Crystal  Space group  System  Theory  Linear thermal expansion coefficient at 300 K from molecular dynamics with a DFT-corrected potential [×10⁻⁶ K⁻¹]
ZrSi2  Cmcm  temperature: 1600  PET-MAD corrected by r²SCAN, by classical dynamics at 300 K  10.2
Fe3Ir5  Cmmm  temperature: 1600  PET-OMat corrected by r²SCAN, by classical dynamics at 300 K  8.7